Calculated properties

According to r²SCAN, Zr4C3 (#214) has a magnetic moment of 0.00 μ_B/atom.
According to r2SCAN+rVV10, Al2Ca3As4 (#12) has a magnetic moment of 0.00 μ_B/atom.
According to r²SCAN, CrMo3C3 (#194) has a magnetic moment of 0.22 μ_B/atom.
According to r²SCAN, CaTiSe2 (C2/m) (remark: the magnetic order is undecided) has a magnetic moment of 0.03 μ_B/atom.
According to r2SCAN+rVV10, V2PtTe3 (#156) has a magnetic moment of 0.01 μ_B/atom.
At the r²SCAN level, Co3Ti (#139) shows a magnetic moment of 0.92 μ_B/atom.
According to r2SCAN+rVV10, WP2Se7 (P21) has a magnetic moment of 0.00 μ_B/atom.
At the r2SCAN+rVV10 level, ScMgCl4 (#156) (remark: the magnetic order is undecided) shows a magnetic moment of 0.17 μ_B/atom.